First-principles data

Within DFT (PBE), MnLi7As4 [P-42m, No. 111] is found to have a D(E) averaged from about 0.4 eV below to about 0.4 eV above EF of 0.256 states/eV per atom, a spin polarization ratio near the Fermi energy of 72.16 % and a maximum local spin moment of 2.362 Bohr magnetons.
Within DFT-LDA, ZrWSe4 [Pmn21, No. 31] is found to have a D(E) averaged from about 0.4 eV below to about 0.4 eV above EF of 0.531 states/eV per atom.
Within DFT (PBEsol), RuCo2Ni2Si10 [I4mm] (-2.25% biaxial strain in the (001) plane, other dimensions held) is found to have a D(E) averaged from about 0.4 eV below to about 0.4 eV above EF of 0.265 states/eV per atom, an E_strained − E_unstrained of 16.84 meV per atom and an average in-plane stress (tensile positive) of -9.568 GPa.
NbW2MoS8 [P3m1] (-3% biaxial strain in the (0001) plane) was studied in r2SCAN meta-GGA, where its D(E) averaged from about 0.4 eV below to about 0.4 eV above EF equals 0.185 states/eV per atom.
Within DFT (PBEsol), LiInO [Pmmm, No. 47] (at p = 9 GPa) is found to have a D(E) averaged from about 0.4 eV below to about 0.4 eV above EF of 0.136 states/eV per atom.
Within DFT-LDA, Zn4CoO5 [P3m1, No. 156] is found to have a D(E) averaged from about 0.4 eV below to about 0.4 eV above EF of 0.436 states/eV per atom.
δ-molybdenum mononitride [P63mc, No. 186] (+1.5% equibiaxial strain in (0001)) was studied in r2SCAN+D3(BJ)+SOC, where its D(E) averaged from about 0.4 eV below to about 0.4 eV above EF equals 0.359 states/eV per atom.
Within r2SCAN meta-GGA, RhRu5 [Pmm2, No. 25] (+4.5% [100] uniaxial strain) is found to have a D(E) averaged from about 0.4 eV below to about 0.4 eV above EF of 0.884 states/eV per atom, an E_strained − E_unstrained of 37.07 meV per atom and an applied uniaxial stress (σ > 0 for tension) of 18.11 GPa.
Nb3Ti2HfN6 [C2/m, No. 12] (+2% [001] uniaxial strain) was studied in r2SCAN meta-GGA, where its D(E) averaged from about 0.4 eV below to about 0.4 eV above EF equals 0.414 states/eV per atom.
Ti3C2Si [P63/mmc] (-1.6% biaxial strain in the (0001) plane) was studied in DFT (PBE), where its D(E) averaged from about 0.4 eV below to about 0.4 eV above EF equals 0.316 states/eV per atom, its E_strained − E_unstrained equals 9.024 meV per atom and its average in-plane stress (tensile positive) equals -6.742 GPa.
Within DFT (PBEsol), Zr3CN2 [C2/m] (C2/m order with 50% unlike pairs) is found to have a D(E) averaged from about 0.4 eV below to about 0.4 eV above EF of 0.286 states/eV per atom and a configurational energy relative to the ordered C2/m structure containing 44% unlike pairs of 0.018 meV per atom.
SnSi3C2Ge2 [P3m1, No. 156] (-1% equibiaxial strain in (0001)) was studied in DFT-LDA, where its D(E) averaged from about 0.4 eV below to about 0.4 eV above EF equals 0.144 states/eV per atom, its E_strained − E_unstrained equals 2.630 meV per atom and its average in-plane stress (tensile positive) equals -2.460 GPa.
Within DFT (PBE), Co4Hf4Ge7 [I4/mmm] (+1% biaxial strain in the (001) plane) (remark: doubtful: the average over energy may be far from the value at the Fermi level itself, and can even change the other way) is found to have a D(E) averaged from about 0.4 eV below to about 0.4 eV above EF of 0.567 states/eV per atom.
TaVSe4 [P-6m2, No. 187] (spin-restricted) was studied in DFT (PBE) (remark: doubtful), where its D(E) averaged from about 0.4 eV below to about 0.4 eV above EF equals 0.728 states/eV per atom.
Heusler LiAg2Sn [Fm-3m] was studied in LAK (remark: doubtful), where its D(E) averaged from about 0.4 eV below to about 0.4 eV above EF equals 0.226 states/eV per atom.
NiFe3Na3O8 [R-3m, No. 166] was studied in DFT (PBEsol) (remark: doubtful), where its D(E) averaged from about 0.4 eV below to about 0.4 eV above EF equals 0.549 states/eV per atom, its spin polarization ratio near the Fermi energy equals -93.90 % and its maximum local spin moment equals 1.184 Bohr magnetons.
Within GFN1-xTB (tight binding), SbB7N8 [Amm2, No. 38] is found to have a D(E) averaged from about 0.4 eV below to about 0.4 eV above EF of 0.231 states/eV per atom.
tungsten trisulfide (WS3) [P6/mmm, No. 191] was studied in PW91, where its D(E) averaged from about 0.4 eV below to about 0.4 eV above EF equals 0.522 states/eV per atom.
TaNBr [P-3m1] was studied in PBE+D3(BJ), where its D(E) averaged from about 0.4 eV below to about 0.4 eV above EF equals 0.523 states/eV per atom.
Within DFT (PBE), Ta3ZrSi2 [Pmc21, No. 26] ((001)-plane biaxial strain: +3%, cell clamped out of plane) is found to have a D(E) averaged from about 0.4 eV below to about 0.4 eV above EF of 0.620 states/eV per atom, an E_strained − E_unstrained of 38.48 meV per atom and an average in-plane stress (tensile positive) of 11.32 GPa.
Cu2SiO4 [I41/amd, No. 141] was studied in DFT (PBE), where its D(E) averaged from about 0.4 eV below to about 0.4 eV above EF equals 0.192 states/eV per atom, its spin polarization ratio near the Fermi energy equals -5.51 % and its maximum local spin moment equals 0.588 Bohr magnetons.
Within r2SCAN meta-GGA, TiW2HfSi8 [Amm2, No. 38] is found to have a D(E) averaged from about 0.4 eV below to about 0.4 eV above EF of 0.383 states/eV per atom.
VAlC2 [P3m1, No. 156] was studied in DFT (PBEsol), where its D(E) averaged from about 0.4 eV below to about 0.4 eV above EF equals 0.360 states/eV per atom, its spin polarization ratio near the Fermi energy equals 10.28 % and its maximum local spin moment equals 0.241 Bohr magnetons.
V2Mo2S7Se [Pm, No. 6] (-1% [001] uniaxial strain) was studied in r2SCAN+rVV10, where its D(E) averaged from about 0.4 eV below to about 0.4 eV above EF equals 0.183 states/eV per atom, its spin polarization ratio near the Fermi energy equals -40.12 % and its maximum local spin moment equals 0.956 Bohr magnetons.
Within WC, CoW [Pm-3m, No. 221] is found to have a D(E) averaged from about 0.4 eV below to about 0.4 eV above EF of 1.440 states/eV per atom and a maximum local spin moment of 1.081 Bohr magnetons.
spinel Rh2CuSe4 (+0.8% equibiaxial strain in (001)) was studied in DFT (PBEsol), where its D(E) averaged from about 0.4 eV below to about 0.4 eV above EF equals 0.444 states/eV per atom, its E_strained − E_unstrained equals 1.022 meV per atom and its average in-plane stress (tensile positive) equals 1.090 GPa.
Within rev-vdW-DF2, Sn2Si4C3Ge3 [P3m1] is found to have a D(E) averaged from about 0.4 eV below to about 0.4 eV above EF of 0.195 states/eV per atom.
Al12NbTaTi2 [Pmmm, No. 47] (+2% [100] uniaxial strain) was studied in LAK, where its D(E) averaged from about 0.4 eV below to about 0.4 eV above EF equals 0.285 states/eV per atom.
Within revPBE+SOC, klockmannite copper(II) selenide [P63/mmc, No. 194] (at p = 9 GPa) is found to have a D(E) averaged from about 0.4 eV below to about 0.4 eV above EF of 0.293 states/eV per atom.
CuCoFe2 [I4/mmm, No. 139] was studied in DFT (PBEsol), where its D(E) averaged from about 0.4 eV below to about 0.4 eV above EF equals 0.819 states/eV per atom, its spin polarization ratio near the Fermi energy equals -33.60 %, its maximum local spin moment equals 2.582 Bohr magnetons and its ΔE relative to the Pmmm configuration equals -13.34 meV per atom.
Zn6B2C3O3 [Pmm2, No. 25] (at p = 12 GPa) was studied in LAK, where its D(E) averaged from about 0.4 eV below to about 0.4 eV above EF equals 0.187 states/eV per atom.
Within revPBE+U, Zn5Pd5EuK [Cmm2, No. 35] (cell parameters taken from KEuPd5Cu5) (remark: doubtful) is found to have a D(E) averaged from about 0.4 eV below to about 0.4 eV above EF of 0.392 states/eV per atom and a spin polarization ratio near the Fermi energy of 2.10 %.